formula & symmetry & case & functional & remark & quadrupolar coupling constant C$_{Q}$ of ⁵⁹Co [MHz] \\
\hline
rutile TiO2 & P42/mnm & Co on Ti's site, charge +1, spin 1, about C1 symmetry, nucleus: Co with 6 O at 1.81 to 1.92 Å, part of the defect, 1.81 Å from the atom with the most spin & PBEsol on HSE06 geometries & not checked against measurements; this charge is never the stable one & -63.7 \\